Formula	Space group	System	Method	Mean distance to the nearest neighbour [Å]	Distance between the film's outermost nuclei [Å]	Shortest distance between two atoms [Å]
Sc$_2$AlN$_3$	Cmc2$_1$, no. 36	(100) surface, 16.0 Å thick layer	DFT (PBEsol)	1.965	14.04	1.884